crystal; symmetry; case; functional; remark; result
monoclinic HfO2; -; nearest-neighbor F(O)–In(Hf) pair, charge -1, spin 1/2, on the O site with 3 Hf at a mean 2.08 Å, about C1 symmetry, nucleus: In with 6 O at 2.16 to 2.41 Å and 1 F at 2.28 Å, part of the defect and with the most spin; PBEsol on HSE06 geometries; "this charge is never the stable one; the sign means little, as η is near 1"; ¹¹⁵In nuclear quadrupole coupling constant -93.5 MHz
bixbyite In2O3; Ia-3; W on In's site next to a vacancy of In, charge +1, spin 1/2, on the In site with 6 O at a mean 2.18 Å and the In site with 6 O at a mean 2.19 Å, about C1 symmetry, nucleus: In with 6 O at 2.10 to 2.27 Å, 2.22 Å from the atom with the most spin; DD-PBE0 on HSE06 geometries; "this charge is never the stable one; the sign means little, as η is near 1"; ¹¹⁵In nuclear quadrupole coupling constant 187 MHz
monoclinic Ga2O3; -; nearest-neighbor In(Ga)–Mg(Ga) pair, charge +1, spin 1, on the Ga site with 6 O at a mean 2.00 Å and the Ga site with 6 O at a mean 2.00 Å, about C1 symmetry, nucleus: In with 6 O at 2.07 to 2.20 Å, part of the defect, 3.66 Å from the atom with the most spin; PBEsol on HSE06 geometries; -; "¹¹⁵In nuclear quadrupole coupling constant 113 MHz; net unpaired spin inside the atomic Voronoi polyhedron 0.001 electrons"
tetragonal rutile SnO2; -; nearest-neighbor F(O)–In(Sn) pair, charge +1, spin 1/2, about Cs symmetry, nucleus: In with 5 O at 2.06 to 2.29 Å and 1 F at 2.32 Å, part of the defect, 2.29 Å from the atom with the most spin; r2SCAN on HSE06 geometries; -; "¹¹⁵In nuclear quadrupole coupling constant 244 MHz; net unpaired spin inside the atomic Voronoi polyhedron -0.005 electrons"